Mn2FeCo (space group Imm2); DFT-PBEsol; electronic DOS in a window of about ±0.2 eV centered on the Fermi energy: 1.247 states/eV per atom; mean Fermi velocity ⟨v_F⟩: 2.235 10⁵ m/s; spin polarisation near the Fermi level: 34.62 %; highest spin magnetic moment among all atomic sites: 2.077 μB; magnetocrystalline anisotropy energy E_MCA (positive favors an easy axis): 0.036 meV atom⁻¹; magnetocrystalline anisotropy energy per unit volume (positive values favor an easy axis): 0.537 MJ/m³
Pd3Ni2 (space group C2/c), spins alternating (001) planes; DFT-r2SCAN; electronic DOS in a window of about ±0.2 eV centered on the Fermi energy: 1.044 states/eV per atom; highest spin magnetic moment among all atomic sites: 1.046 μB; total energy relative to the FM-initialised calculation: 84.10 meV per Ni atom
trigonal FeCoSi (space group P3m1); DFT-r2SCAN; electronic DOS in a window of about ±0.2 eV centered on the Fermi energy: 0.233 states/eV per atom; spin polarisation near the Fermi level: 95.42 %; highest spin magnetic moment among all atomic sites: 2.861 μB
tetragonal Nb2Si3C5 (space group I-4m2), -2.4% biaxial strain in the (001) plane; DFT-PBEsol; electronic DOS in a window of about ±0.2 eV centered on the Fermi energy: 0.266 states/eV per atom; strain energy: 14.72 meV atom⁻¹; average in-plane stress (σ_xx + σ_yy)/2 (tensile > 0): -8.510 GPa
cubic TiNi4Au (space group F-43m), at 10 GPa; DFT-PBEsol; electronic DOS in a window of about ±0.2 eV centered on the Fermi energy: 0.616 states/eV per atom
trigonal In3Ag2Co2Sb3 (space group P3m1); DFT-r2SCAN; electronic DOS in a window of about ±0.2 eV centered on the Fermi energy: 0.500 states/eV per atom
tetragonal WMn2Zn (space group P4/mmm); DFT (LDA); electronic DOS in a window of about ±0.2 eV centered on the Fermi energy: 0.979 states/eV per atom; mean Fermi velocity ⟨v_F⟩: 1.673 10⁵ m/s; spin polarisation near the Fermi level: -70.06 %; highest spin magnetic moment among all atomic sites: 0.927 μB
hexagonal TiNiGe (space group P-62m), -0.8% biaxial strain in the (10-10) plane; DFT-PBEsol; electronic DOS in a window of about ±0.2 eV centered on the Fermi energy: 0.648 states/eV per atom; strain energy: 1.531 meV atom⁻¹; average in-plane stress (σ_xx + σ_yy)/2 (tensile > 0): -2.307 GPa
cubic MgTaCu4 (space group F-43m), -0.75% biaxial strain in the (001) plane; optB88-vdW; electronic DOS in a window of about ±0.2 eV centered on the Fermi energy: 0.716 states/eV per atom
monoclinic NbCr2Se5S (space group Cm), +1% uniaxial strain along [010], other dimensions held; r²SCAN+rVV10; electronic DOS in a window of about ±0.2 eV centered on the Fermi energy: 0.309 states/eV per atom; spin polarisation near the Fermi level: 37.52 %; highest spin magnetic moment among all atomic sites: 2.899 μB
La2Cu2PbSn (space group P-6m2); DFT-PBEsol; electronic DOS in a window of about ±0.2 eV centered on the Fermi energy: 0.301 states/eV per atom
monoclinic Fe2IrRh3Pt3 (space group Cm), +1.5% biaxial strain in the (010) plane, other dimensions held; DFT-HSE06 (remark: not the ground state); electronic DOS in a window of about ±0.2 eV centered on the Fermi energy: 0.545 states/eV per atom; spin polarisation near the Fermi level: -11.98 %; highest spin magnetic moment among all atomic sites: 3.657 μB